Simulation summary

compound	symmetry	system	theory	result
La-Ag-Mg-Al compound LaAgMgAl4	P4/mmm	in the LaAgMgIn4 lattice	SOGGA	lowest Γ-point phonon frequency excluding acoustic modes (imaginary reported as negative) 66.39 cm-1
V-Au compound VAu4	I4/mmm	-	DFT-HSE06	lowest Γ-point phonon frequency excluding acoustic modes (imaginary reported as negative) 46.03 cm-1
WTiSi2C4	P3m1	-	DFT-r2SCAN	lowest Γ-point phonon frequency excluding acoustic modes (imaginary reported as negative) 68.43 cm-1
PdTeSe	P21/c	+1.6% uniaxial strain along [010], other dimensions held	r2SCAN+rVV10	lowest Γ-point phonon frequency excluding acoustic modes (imaginary reported as negative) 41.16 cm-1
Zr-W-Mo compound ZrW2Mo5	I4/mmm	in the TaW2Mo5 lattice	DFT-PBEsol	lowest Γ-point phonon frequency excluding acoustic modes (imaginary reported as negative) 129.2 cm-1
Ca2LaBiO6 (calcium lanthanum bismuth oxide)	R-3	-	SevenNet-l3i5 (machine-learned potential)	lowest Γ-point phonon frequency excluding acoustic modes (imaginary reported as negative) 114.1 cm-1
Sr2BN2I	R-3m	-	BEEF-vdW	lowest Γ-point phonon frequency excluding acoustic modes (imaginary reported as negative) 47.97 cm-1
Hf2TiN	P63/mmc	-	MACE-MPA-0 (machine-learned potential)	lowest Γ-point phonon frequency excluding acoustic modes (imaginary reported as negative) 37.09 cm-1
A15 V3Ga	Pm-3n	under biaxial strain of +3% in the (001) plane, other dimensions fixed	DFT-HSE06	lowest Γ-point phonon frequency excluding acoustic modes (imaginary reported as negative) -118.4 cm-1
Cu2CdGeSeTe3	Cm	under biaxial strain of +0.75% in the (001) plane	DFT-PBEsol	lowest Γ-point phonon frequency excluding acoustic modes (imaginary reported as negative) 41.75 cm-1
B3 BeS	-	under biaxial strain of +1% in the (110) plane	DFT-PBEsol	lowest Γ-point phonon frequency excluding acoustic modes (imaginary reported as negative) 556.6 cm-1; average lattice thermal conductivity at room temperature 161.3 W/m-K; lattice thermal conductivity (κxx + κyy + κzz)/3 at room temperature with one isotope per element 175.5 W/m-K
Zr-Au-Rh compound ZrAuRh	I4mm	-	DFT-r2SCAN	lowest Γ-point phonon frequency excluding acoustic modes (imaginary reported as negative) 111.0 cm-1
In5PSb4	R3m	under biaxial strain of +1.5% in the (0001) plane	MACE-MPA-0 (machine-learned potential)	lowest Γ-point phonon frequency excluding acoustic modes (imaginary reported as negative) 26.00 cm-1
V-Pd compound VPd2	Immm	uniaxially strained by -1.6% along [001]	DFT-HSE06	lowest Γ-point phonon frequency excluding acoustic modes (imaginary reported as negative) 136.3 cm-1
Mo-Ru-Ni compound Mo2RuNi	P4/mmm	-	DFT-PBEsol	lowest Γ-point phonon frequency excluding acoustic modes (imaginary reported as negative) 144.2 cm-1; phonon resistivity ρph perpendicular to c at room temperature 13.29 μΩ·cm; 300 K lattice-scattering resistivity along c 12.08 μΩ·cm; electron-phonon coupling parameter 0.556; electronic mean free path at room temperature 7.013 nm
B2AsN	P-4m2	under biaxial strain of +1% in the (001) plane	rev-vdW-DF2	lowest Γ-point phonon frequency excluding acoustic modes (imaginary reported as negative) 309.5 cm-1